Formula  System  Theory  Remark  Result
an extra Al atom in amorphous Sc2O3  Fermi level at mid-gap  HSE06 on r2SCAN geometries  not checked against measurements; a learned potential made the glass  most stable charge state 3 e
gaseous CH3CCl3  name: 1,1,1-trichloroethane  ωB97M-V//ωB97X-D3(BJ)  -  Cl 3p character of the excess-electron orbital in the fragmented anion 93 %; C 2p character of the excess-electron orbital in the fragmented anion 4 %; square root of the mean-square radius of the fragmented anion's excess-electron orbital 1.6 angstrom